Calculated properties

the study of a defect (r2SCAN+rVV10, against HSE06's band edges) predicts that the point defect As_i in ordered MgSe0.75S0.25 (space group R3m) has a defect's formation energy in mid-gap, under the growth that favours it of 2.88 eV and an interstitial's formation energy in mid-gap, from its element of 2.88 eV.
the study of a defect (r2SCAN, against HSE06's band edges) predicts that the point defect Cl_i in monoclinic Y2MoO6 has a defect's formation energy in mid-gap, under the growth that favours it of 3.95 eV and an interstitial's formation energy in mid-gap, from its element of 2.75 eV.
the study of a defect (r2SCAN, against HSE06's band edges) predicts that the point defect Mn_B in B4C (space group Cm) has a defect's formation energy in mid-gap, under the growth that favours it of 2.19 eV.
the study of a defect (r2SCAN, against HSE06's band edges) predicts that vanadium substituting for titanium in brookite (TiO2) has a defect's formation energy in mid-gap, under the growth that favours it of -0.27 eV and a defect's formation energy in mid-gap on its cheapest site, under the growth that favours it of -0.27 eV.
the study of a defect (r2SCAN, against HSE06's band edges, with one trapped carrier's self-interaction removed) gives the point defect F_i in Mg7Al22O40 (space group Cm) a defect's formation energy in mid-gap, under the growth that favours it of 1.83 eV and an interstitial's formation energy in mid-gap, from its element of -1.35 eV.
the study of a defect (r2SCAN, against HSE06's band edges) predicts that the point defect Pb_Sb in La3Sb5O12 (space group I-43m) has a defect's formation energy in mid-gap, under the growth that favours it of 0.09 eV and a defect's formation energy in mid-gap on its cheapest site, under the growth that favours it of 0.06 eV.
the study of a defect (r2SCAN, against HSE06's band edges) gives the point defect Rh_Al in α-Al2O3 a defect's formation energy in mid-gap, under the growth that favours it of 0.81 eV.
the study of a defect (r2SCAN, against HSE06's band edges) predicts that the point defect Ag_i in Be2SnSiP4 (space group I-4) has a defect's formation energy in mid-gap, under the growth that favours it of 2.75 eV and an interstitial's formation energy in mid-gap, from its element of 2.75 eV.
the study of a defect (r2SCAN, against HSE06's band edges) predicts that interstitial N in clinoenstatite (MgSiO3) (space group P21/c) has a defect's formation energy in mid-gap, under the growth that favours it of 5.72 eV and an interstitial's formation energy in mid-gap, from its element of 4.69 eV.
the study of a defect (r2SCAN+rVV10, against HSE06's band edges, with one trapped carrier's self-interaction removed) gives the point defect P_Te in Mg2CdZn2Te5 (space group I-4m2) a defect's formation energy in mid-gap, under the growth that favours it of 0.43 eV and a defect's formation energy in mid-gap on its cheapest site, under the growth that favours it of 0.43 eV.
the study of a defect (r2SCAN, against HSE06's band edges) gives O vacancy in cubic BaSnO3 (space group Pm-3m) a defect's formation energy in mid-gap, under the growth that favours it of -1.15 eV.
the study of a defect (r2SCAN, against HSE06's band edges) gives the point defect Co_i in Bi3ScO6 (space group R-3) a defect's formation energy in mid-gap, under the growth that favours it of 1.47 eV and an interstitial's formation energy in mid-gap, from its element of 1.14 eV.
the study of a defect (r2SCAN+rVV10, against HSE06's band edges, with one trapped carrier's self-interaction removed) predicts that the point defect As_Te in ordered ZnTe0.8Se0.2 (space group P3m1) has a defect's formation energy in mid-gap, under the growth that favours it of 0.18 eV.
the study of a defect (r2SCAN, against HSE06's band edges) gives the point defect P_Si in SiO2 (space group Pm-3m) a defect's formation energy in mid-gap, under the growth that favours it of 0.62 eV.
the study of a defect (r2SCAN+rVV10, against HSE06's band edges) predicts that the point defect F_i in Ca2Bi10O17 (space group P1) has a defect's formation energy in mid-gap, under the growth that favours it of 0.51 eV and an interstitial's formation energy in mid-gap, from its element of -3.11 eV.
the study of a defect (r2SCAN+rVV10, against HSE06's band edges) predicts that the point defect Ge_Te in wurtzite CdTe (space group P6_3mc) has a defect's formation energy in mid-gap, under the growth that favours it of 2.08 eV.
the study of a defect (r2SCAN, against HSE06's band edges) gives the point defect Co_i in sphalerite ZnSe a defect's formation energy in mid-gap, under the growth that favours it of 1.79 eV and an interstitial's formation energy in mid-gap, from its element of 1.79 eV.
the study of a defect (r2SCAN, against HSE06's band edges) gives interstitial Mg in HfZrO4 (space group P-4m2) a defect's formation energy in mid-gap, under the growth that favours it of 0.16 eV and an interstitial's formation energy in mid-gap, from its element of -0.37 eV.
the study of a defect (r2SCAN, against HSE06's band edges) gives the point defect Ga_i in Ga4SnO8 (space group C2/m) a defect's formation energy in mid-gap, under the growth that favours it of 0.04 eV and an interstitial's formation energy in mid-gap, from its element of -0.97 eV.
the study of a defect (r2SCAN+rVV10, against HSE06's band edges) gives the point defect F_i in β-InSe (space group P6_3/mmc) a defect's formation energy in mid-gap, under the growth that favours it of 0.43 eV and an interstitial's formation energy in mid-gap, from its element of -3.16 eV.
the study of a defect (r2SCAN, against HSE06's band edges) predicts that the point defect N_P in zincblende BP (space group F-43m) has a defect's formation energy in mid-gap, under the growth that favours it of 3.09 eV.
the study of a defect (r2SCAN, against HSE06's band edges, with one trapped carrier's self-interaction removed) predicts that Sc on Si's site in 2H-SiC (space group P63mc) has a defect's formation energy in mid-gap, under the growth that favours it of 2.43 eV.
the study of a defect (r2SCAN, against HSE06's band edges) gives the point defect Pd_Al in BaAlBO4 (space group Cm) a defect's formation energy in mid-gap, under the growth that favours it of 2.37 eV.
the study of a defect (r2SCAN, against HSE06's band edges) gives the point defect Ni_i in Lu3Ga5O12 garnet a defect's formation energy in mid-gap, under the growth that favours it of 3.02 eV and an interstitial's formation energy in mid-gap, from its element of 3.02 eV.